DFT results

According to hybrid DFT (HSE06), a Cd substitutional (Cd_Si) in Si (charge -1, spin 1/2, about Cs symmetry, nucleus: Si with 4 Si at 2.35 to 2.36 Å, 6.07 Å from the atom with the most spin, mean of 2 alike) (remark: sensitive to the k-mesh; the isotropic part lacks core polarization) has a ²⁹Si isotropic hf coupling (A_xx + A_yy + A_zz)/3 of -10.5 MHz and a ²⁹Si anisotropic hyperfine parameter b (with A∥ = a + 2b) of -3.39 MHz.